Within SOGGA, Mo$_{10}$W in C2/m is found to have a density of electronic states g(E) within roughly 0.4 eV on either side of the Fermi level of 0.639 states/eV per atom. Al substituting for In (site 2 of 2) in Mg12RhIn3 in P4/mmm (16.7% Al) was studied in DFT (LDA), where its density of electronic states g(E) within roughly 0.4 eV on either side of the Fermi level equals 0.443 states/eV per atom. Within r²SCAN+SOC, Hg on the In site in InCu$_{2}$Rh in P4/mmm (site fraction 1/8) is found to have a density of electronic states g(E) within roughly 0.4 eV on either side of the Fermi level of 0.281 states/eV per atom. Within DFT (PBEsol), Co on the Pt site (10-fold site) in Pt$_{2}$MoSi$_{3}$ in Pmc2$_{1}$ (site fraction 1/8) is found to have a density of electronic states g(E) within roughly 0.4 eV on either side of the Fermi level of 0.214 states/eV per atom. Within mBEEF, a neutral missing La atom in AlNi$_{4}$La$_{2}$P$_{3}$ in P$\bar{4}$m2 (30 atoms/cell) is found to have a density of electronic states g(E) within roughly 0.4 eV on either side of the Fermi level of 0.576 states/eV per atom. Within DFT (PBEsol), a neutral missing H atom (5-fold site) in γ-gadolinium(III) hydride (24 atoms/cell) is found to have a density of electronic states g(E) within roughly 0.4 eV on either side of the Fermi level of 0.246 states/eV per atom, a net magnetic moment of the simulation cell (spin only) of 42.63 μB and a maximum spin magnetic moment on a single atom of 6.859 μB. Nb$_{5}$TaC$_{6}$ in P$\bar{3}$m1 was studied in hybrid DFT (HSE06), where its density of electronic states g(E) within roughly 0.4 eV on either side of the Fermi level equals 0.283 states/eV per atom. Ag on the Au site (7-fold site) in Sn$_{2}$Au$_{4}$Sb in P2$_{1}$/m (site fraction 1/16) was studied in hybrid DFT (HSE06), where its density of electronic states g(E) within roughly 0.4 eV on either side of the Fermi level equals 0.363 states/eV per atom. Within DFT (PBEsol), neutral antisite Au on the Ga sublattice in GaAg$_{4}$Au in Amm2 (36 atoms/cell) is found to have a density of electronic states g(E) within roughly 0.4 eV on either side of the Fermi level of 0.269 states/eV per atom. Within DFT (r2SCAN), Ge on the Al site in AlPt$_{3}$Y$_{2}$ in P6$_{3}$/mmc (x_Ge = 25%) is found to have a density of electronic states g(E) within roughly 0.4 eV on either side of the Fermi level of 0.433 states/eV per atom. Au on the Ni site in Ni$_{4}$Nb$_{5}$P$_{4}$ in P$\bar{1}$ (site fraction 1/8) was studied in DFT (r2SCAN), where its density of electronic states g(E) within roughly 0.4 eV on either side of the Fermi level equals 0.428 states/eV per atom. Within MS1, Na substituting for In in Ti2InN in P63/mmc (1 in 8) is found to have a density of electronic states g(E) within roughly 0.4 eV on either side of the Fermi level of 0.518 states/eV per atom.